Within DD-RSH-CAM, interstitial As (Asᵢ) in Bi₃SbTe₆ [R3̄m, no. 166] (atomically ordered alloy) is found to have a distance from the As atom to its nearest neighbour, Te (charge +3) of 2.86 Å, a distance from the As atom to its nearest neighbour, Te (charge +1) of 2.62 Å and a distance from the As atom to its nearest neighbour, Te (charge -1) of 2.54 Å.